First-principles data

Calculations on the initial uptake of RuO4 after the inhibitor pyrrole (100 Pa; a layer with a one-molecule gap in each cell wherever it stays) on bare TiN(100) versus amorphous Si3N4 with 4.3 NH2 and 4.3 NH per nm² (precursor at 10 Pa) with transition-state theory on optB88-vdW//r2SCAN+rVV10 (no better than guessing on published processes) (remark: r2SCAN+rVV10 missed its lab check on sticking probabilities; first steps on ideal surfaces, not a film's selectivity; one patch of a glass that a learned potential made; the slab has a lower form; this approach missed its lab check on selectivity; uptake on Si3N4 is rough; uptake on TiN(100) may be too high) yield a log10 of the uptake rate on TiN(100) over that on Si₃N₄ at 150 °C of 7.9 and a log10 of the uptake rate on TiN(100) over that on Si₃N₄ at 250 °C of 7.3.